Q: What does HSE06 on r2SCAN geometries give for an H on metal at an O vacancy holding two H (charge 0) in amorphous InGaZnO4 (cooled at 3 K/ps) (remark: such values missed their lab check, which had only other elements; a learned potential made the glass; some sites include a lasting rearrangement of the glass)?
A: The size of the quadrupole coupling C_Q of ²H (mean over 16 sites) is 0.063 MHz, the size of the quadrupole coupling C_Q of ²H (lowest of 16 sites) is 0.042 MHz, the size of the quadrupole coupling C_Q of ²H (highest of 16 sites) is 0.086 MHz, the scatter (1σ) of the size of the quadrupole coupling C_Q of ²H (over 16 sites) is 0.012 MHz, the size of the quadrupole coupling C_Q of ²H (mean over the 3 sites where it's bonded to 1 In) is 0.056 MHz and the size of the quadrupole coupling C_Q of ²H (mean over the 3 sites where it's bonded to 1 In and 1 Zn) is 0.062 MHz.